{"compound": "CdCr2VO6", "space_group": "R3, No. 146", "system": "uniaxial strain ∥ [11-20]: +2%", "method": "DFT (r2SCAN)", "remark": "doubtful: the cells may differ in a second way, such as a distortion that only some of them made, so their differences needn't come from the stated change", "elastic strain energy [meV atom⁻¹]": -8.197}
{"compound": "CaRhO6Br", "space_group": "P312", "system": "-2.4% biaxial strain in the (0001) plane", "method": "DFT-PBEsol", "elastic strain energy [meV atom⁻¹]": 13.78, "half-trace of the in-plane stress tensor (compression negative) [GPa]": -7.441}
{"compound": "W4Mo3", "space_group": "I4/mmm, No. 139", "system": "uniaxial strain ∥ [110]: +2%", "method": "EAM (force field)", "elastic strain energy [meV atom⁻¹]": 7.072, "axial stress under uniaxial loading (tensile positive) [GPa]": 7.170}
{"compound": "ordered In0.25Al0.75P", "space_group": "Amm2, No. 38", "system": "(100) biaxial strain, ε∥ = +2%, ε⊥ = 0", "method": "DFT-PBEsol", "elastic strain energy [meV atom⁻¹]": 9.967, "half-trace of the in-plane stress tensor (compression negative) [GPa]": 3.584}
{"compound": "β-As2Te3", "space_group": "R-3m", "system": "+2.4% uniaxial strain along [0001], other dimensions held", "method": "r2SCAN+D3(BJ)", "elastic strain energy [meV atom⁻¹]": 1.509, "axial stress under uniaxial loading (tensile positive) [GPa]": 0.718}
{"compound": "Sr2RuCuZn6", "space_group": "C2/m", "system": "+2% biaxial strain in the (001) plane", "method": "PET-OMat-S (machine-learned potential)", "elastic strain energy [meV atom⁻¹]": 2.913, "half-trace of the in-plane stress tensor (compression negative) [GPa]": 1.087}
{"compound": "ordered Mg0.5Zn0.5O", "space_group": "Cm, No. 8", "system": "under biaxial strain of +0.8% in the (001) plane", "method": "rigid-ion Morse (force field)", "elastic strain energy [meV atom⁻¹]": 0.709, "half-trace of the in-plane stress tensor (compression negative) [GPa]": 1.198}
{"compound": "LaGaN2", "space_group": "P3121", "system": "-1.2% uniaxial strain along [0001]", "method": "MACE-MPA-0 (machine-learned potential)", "elastic strain energy [meV atom⁻¹]": 0.910, "axial stress under uniaxial loading (tensile positive) [GPa]": -1.569}
{"compound": "Cr5Ge3C", "space_group": "P63/mcm", "system": "-3.6% uniaxial strain along [0001], other dimensions held", "method": "PET-OMat-S (machine-learned potential)", "elastic strain energy [meV atom⁻¹]": 14.52, "axial stress under uniaxial loading (tensile positive) [GPa]": -11.23}
{"compound": "CoFe3Ni4", "space_group": "P4/mmm, No. 123", "system": "shear strain of +1.5% between the [100] and [001] directions", "method": "PET-OMat-S (machine-learned potential)", "elastic strain energy [meV atom⁻¹]": 0.947, "shear stress σs [GPa]": 1.834}
{"compound": "Pb2SnS3", "space_group": "Amm2", "system": "-1.5% uniaxial strain along [001], other dimensions held", "method": "rev-vdW-DF2", "elastic strain energy [meV atom⁻¹]": 1.191, "axial stress under uniaxial loading (tensile positive) [GPa]": -0.945}
{"compound": "CuHg2InS4", "space_group": "Cm, No. 8", "system": "under biaxial strain of -3.6% in the (100) plane", "method": "PET-OMat-S+D3(BJ) (machine-learned potential)", "elastic strain energy [meV atom⁻¹]": 18.28, "half-trace of the in-plane stress tensor (compression negative) [GPa]": -3.554}